DFT results

RPBE on rescaled r2SCAN geometries gives a free-standing 0.77 nm thick (100) film of NiSi (space group Pnma) (12 atomic layers, both faces Si-terminated and cut 0.87 Å above the next Ni layer, with 5.4 H atoms/nm² adsorbed in an ordered layer on the top face, 300 K, current along [001]) (remark: not checked against measurements) a conductance per unit width in the ballistic limit (Fermi energy shifted by -0.2 eV) of 3.34 G₀/nm, a conductance per unit width in the ballistic limit (Fermi energy shifted by -0.1 eV) of 3.47 G₀/nm, a conductance per unit width in the ballistic limit (Fermi energy shifted by +0.1 eV) of 3.59 G₀/nm and a conductance per unit width in the ballistic limit (Fermi energy shifted by +0.2 eV) of 2.74 G₀/nm.

PBEsol + non-self-consistent spin-orbit coupling on rescaled r2SCAN geometries predicts that a freestanding 0.46 nm (111) film of Mo3Si (trimolybdenum silicide) (space group Pm-3n) (7 atomic layers, Si-terminated on both sides, T = 300 K, transport along [10-1]) (remark: not checked against measurements) has a conductance per unit width in the ballistic limit (Fermi energy shifted by -0.2 eV) of 1.33 G₀/nm, a conductance per unit width in the ballistic limit (Fermi energy shifted by -0.1 eV) of 2.01 G₀/nm, a conductance per unit width in the ballistic limit (Fermi energy shifted by +0.1 eV) of 2.51 G₀/nm and a conductance per unit width in the ballistic limit (Fermi energy shifted by +0.2 eV) of 1.73 G₀/nm.

RPBE on rescaled r2SCAN geometries gives a free-standing 1.82 nm thick (100) film of Ta (space group Im-3m) (11 atomic layers, 300 K, current along [011]) (remark: not checked against measurements) a G_ball/W of 26.9 G₀/nm, an area-normalized ballistic conductance of 1.14 ×10¹⁵ S/m², a ballistic G/A as a fraction of the bulk value of 0.674 and an electrical conductivity normalized to the bulk value for the same constant relaxation time of 0.565.

RPBE on rescaled r2SCAN geometries predicts that a freestanding 0.59 nm (101) film of MoSi2 (molybdenum disilicide) (space group I4/mmm) (conduction along [1-1-1] at 300 K, slab of 6 atomic layers cleaved to leave Si 0.99 Å above the underlying Mo plane on each face, ordered array of 7.4 F adatoms per nm² on the upper face) (remark: not checked against measurements) has a G_ball/W of 2.75 G₀/nm, an area-normalized ballistic conductance of 0.356 ×10¹⁵ S/m², a ballistic G/A as a fraction of the bulk value of 2.45, an electrical conductivity normalized to the bulk value for the same constant relaxation time of 1.41 and a ballistic conductance normalised by that of the bare film for the same transport direction of 0.600.